rhombohedral MnO (manganous oxide) [R3̄m, no. 166], F_O, 1-in-16 doping, with +4.5% equibiaxial strain parallel to (0001) | r2SCAN+rVV10 | calculated widest band gap in the vicinity of the Fermi level: 1.224 eV | calculated gap between the highest occupied and lowest unoccupied levels: 0.000 eV [lab value: undoped MnO (Fm-3m): band gap 3.6 eV (298 K)]
rocksalt indium monoarsenide [Fm3̄m, no. 225], (0 0 1) facet, 14.4 Å thick film | PBE+D3(BJ) | E_vac − EF: 4.59 eV [lab value: InAs (F-43m): work function 4.55 eV (300 K, photoelectric emission)]
rhombohedral indium aluminum telluride InAlTe₃ [R3̄, no. 148] | PBEsol | calculated band-gap energy: 0.00 eV
Zr3NbC4 [R-3m] | SevenNet-0 (machine-learned potential) | enthalpy of formation: -0.80 eV per atom
monoclinic MnP₂GeSe₆ [C2, no. 5] | rev-vdW-DF2 | magnetic moment per atom: 0.50 Bohr magnetons per atom
tetragonal ordered YSc₀.₅In₀.₅N₂ [I4̄m2, no. 119], Ge_In, 1/4 substitution | PBE | unit-cell edge length a: 4.795 Å | length of lattice vector c: 9.464 Å | average distance from the dopant site to its 6 nearest neighbors: 2.365 Å | atomic volume change ΔΩ/Ω0: 0.073 %
rhombohedral intermetallic PtAuIn₄ [R3̄m, no. 166], neutral Au_Pt, 24-atom cell, μi = μi(pure element) | PET-OMat-S (machine-learned potential) | formation enthalpy: 0.69 eV
Ti3CrFe4S8 [P-3m1] | PBE | magnetic moment per atom: 0.77 Bohr magnetons per atom